First-principles data

Ti$_2$CuAl$_8$ [#123] by SevenNet-0 (machine-learned potential) (remark: without LO-TO splitting) -> maximum zone-center phonon frequency (no LO-TO splitting) 284 1/cm
SnSi$_4$C$_5$ [#119] by PET-MAD-S 1.6+D3(BJ) (machine-learned potential) (remark: without LO-TO splitting) -> maximum zone-center phonon frequency (no LO-TO splitting) 880 1/cm